Computed values

| Compound | Symmetry | Theory | V/N [Å3/atom] |
|---|---|---|---|
| orthorhombic BiCu3FeO12Sr3Y2 | Amm2, orthorhombic | r²SCAN+U | 13.0 |
| RhAu2Zn5 | I4/mmm | DFT-r2SCAN | 14.6 |
| rhombohedral HgI6K2Pa | R3, rhombohedral | r²SCAN+rVV10 | 48.4 |
| Zn2VO4 | Imma | r²SCAN+U | 10.6 |
| monoclinic B2Dy5F9O6 | C2/c, monoclinic | DFT-r2SCAN | 11.4 |
| monoclinic PmRb2Se4Y | P2/m, monoclinic | r²SCAN+rVV10 | 31.0 |
| monoclinic CN2O3Ti6 | C2/m, monoclinic | DFT-r2SCAN | 9.8 |
| monoclinic Ag3Br2Cl6Nb | C2/m, monoclinic | r²SCAN+rVV10 | 25.1 |